SiCl2 (space group Cmcm)
functional: r2SCAN+rVV10
calculated band gap: 2.14 eV

NaCa3Ag2P3 (space group Amm2)
functional: HSE06
calculated band gap: 1.02 eV

Na2Te (space group Fm-3m)
functional: DD-r2SCANH with spin-orbit coupling
calculated band gap: 3.66 eV

Mg2VN3 (space group Cmc21)
functional: evGW0
calculated band gap: 3.68 eV